Calculated properties

| Crystal | Space group | Theory | Remark | Energy of mixing from BaAuAgGe2 and BaAuAgSn2 in the I-4m2 structure [meV/atom] |
|---|---|---|---|---|
| monoclinic BaAuAgSnGe | C2 | HSE06 hybrid DFT | doubtful: the cell and its end members may not have kept one structure | 8.174 |